We ran DFT-HSE06 on the (010) facet of MgZrNi2 in No. 38 (10.1 Å thick layer) and found that its DOS within ~0.2 eV of E_F is 0.517 states/eV per atom.

We ran mBEEF on NpPd2Ge2 in No. 139 and found that its DOS within ~0.2 eV of E_F is 1.177 states/eV per atom, its spin polarisation in the vicinity of the Fermi level is 37.76 % and its largest atomic spin magnetic moment is 3.847 μ_B.

When the (101) facet of CoNi5 in No. 123 (9.5 Å thick layer) is calculated with DFT-r2SCAN, the DOS within ~0.2 eV of E_F is 0.963 states/eV per atom, the spin polarisation in the vicinity of the Fermi level is -69.63 % and the largest atomic spin magnetic moment is 2.051 μ_B.

When Ru4Ni in No. 71 is calculated with HISS, the DOS within ~0.2 eV of E_F is 0.626 states/eV per atom.

When the (010) facet of PtNi3 in No. 12 (5.2 Å thick layer) is calculated with DFT-r2SCAN, the DOS within ~0.2 eV of E_F is 1.080 states/eV per atom, the spin polarisation in the vicinity of the Fermi level is -72.20 % and the largest atomic spin magnetic moment is 0.972 μ_B.

When a nanosheet of VSe2 in No. 194 (layer count 2) is calculated with r²SCAN+D3(BJ), the DOS within ~0.2 eV of E_F is 0.345 states/eV per atom, the spin polarisation in the vicinity of the Fermi level is 62.60 % and the largest atomic spin magnetic moment is 1.270 μ_B.

When Ti3MoIr in No. 63 is calculated with DFT-r2SCAN, the DOS within ~0.2 eV of E_F is 0.989 states/eV per atom.

When the (110) facet of RhCo4Ga5 in No. 123 (6.1 Å thick layer) is calculated with DFT-r2SCAN (remark: doubtful: the cell isn't fully relaxed), the DOS within ~0.2 eV of E_F is 0.561 states/eV per atom, the spin polarisation in the vicinity of the Fermi level is -15.78 % and the largest atomic spin magnetic moment is 1.269 μ_B.

When the (100) facet of MgPdGa in No. 107 (8.1 Å thick layer) is calculated with r²SCAN+rVV10, the DOS within ~0.2 eV of E_F is 0.329 states/eV per atom.

When Y3Ag2In in P4/mmm is calculated with DFT-HSE06, the DOS within ~0.2 eV of E_F is 0.542 states/eV per atom.

When the (100) facet of LaCu2P2 in No. 139 (5.8 Å thick layer) is calculated with r²SCAN+SOC, the DOS within ~0.2 eV of E_F is 0.497 states/eV per atom.

When the (100) facet of LaIr2GeSi in No. 107 (16.5 Å thick layer) is calculated with vdW-DF3-opt2, the DOS within ~0.2 eV of E_F is 0.476 states/eV per atom.

We ran DFT-PBEsol on Y3AsS2 in No. 164 and found that its DOS within ~0.2 eV of E_F is 0.365 states/eV per atom.

We ran OFR2 on the (110) facet of Ru2Al3 in No. 139 (4.3 Å thick layer) and found that its DOS within ~0.2 eV of E_F is 0.915 states/eV per atom.

We ran DFT-PBEsol on the (001) facet of LaPtAl in No. 62 (7.8 Å thick layer) and found that its DOS within ~0.2 eV of E_F is 0.918 states/eV per atom.

We ran DFT (LDA) on the (100) facet of Hf4RuRh3 in No. 139 (11.3 Å thick layer) and found that its DOS within ~0.2 eV of E_F is 0.611 states/eV per atom.